compound  space group  method  depth of the opposite-spin VBM below the overall VBM [eV]  opposite-spin CBM relative to the overall CBM [eV]
FeMg30CuO32  P4/mmm, no. 123  r2SCAN+U  0.30  3.18
CoSr4O6  R-3c, no. 167  r2SCAN+U  0.22  0.31